Simulation summary

Fm-3m Ir2P(100) on Fm-3m YN(100); r2SCAN+rVV10 (remark: this method failed a lab check: work of separation); work of separation: 2.31 J/m^2
Ir(001) on TiO2(001) (brookite structure); r2SCAN+rVV10 (remark: this method failed a lab check: a work of adhesion's change between two substrates); work of separation: 1.57 J/m^2; metal–substrate work of adhesion Wa (not exceeding 2σ_metal): 1.57 J/m^2; contact angle θ: 124 °
Fm-3m Au(111)/Fd-3m TiW(111) [bcc (111)] stack; r2SCAN+rVV10; work of separation: 3.95 J/m^2; minimum distance across the interface d_min: 2.59 Å; contact potential difference V_CPD: 1.98 eV
R-3m Bi2Se3(0001) on P-6m2 GaSe(0001); r2SCAN+rVV10; work of separation: 0.21 J/m^2; minimum distance across the interface d_min: 3.52 Å; dipole potential step across the interface: 0.19 eV